Calculated properties

DFT-r2SCAN predicts that rhombohedral Cs₂K₂CdAs₂ (R3̄m) has an elastic constant C33 of 33.11 GPa, an elastic constant C44 of 3.38 GPa, a Poisson's ratio (Hill average) of 0.325, a longitudinal speed of sound in a polycrystal of 2.572 km/s, a transverse speed of sound in a polycrystal of 1.309 km/s and an elastic Debye temperature of 123.9 K.

DFT-PBEsol predicts that rhombohedral Ag₃PO₃ (R3c) has an energy of formation of -0.81 eV/atom.

DFT-r2SCAN gives the (010) surface plane of monoclinic ordered Ga₀.₂₅Al₀.₇₅P₀.₅Sb₀.₅ (Cm) (8.2 Å thick film) an electron affinity of 4.10 eV.

DFT-HSE06 predicts that a neutral C monovacancy (site 2 of 3) in rhombohedral ordered Ta₀.₂Nb₀.₈C (R3̄m) (40-site supercell) has a density of states within about 0.4 eV of the Fermi level of 0.308 states/eV per atom.

optB86b-vdW predicts that Hf2Zr6AsP7 (P4/mmm) (far pair) has a density of states within about 0.4 eV of the Fermi level of 0.457 states/eV per atom.

r2SCAN+rVV10 gives trigonal La₂Pt₃NiIn₂ (P3m1) a density of states within about 0.2 eV of the Fermi level of 0.491 states/eV per atom.

DFT-r2SCAN predicts that a (10-10) film of TaPd₃ (~14 Å slab cut parallel to the {10-10} planes of the hexagonal parent structure) has a density of states within about 0.2 eV of the Fermi level of 0.548 states/eV per atom.

DFT-PBEsol gives tetragonal SrLiAgO₂ (P4̄m2) a mean electron mass of 0.58 m_e.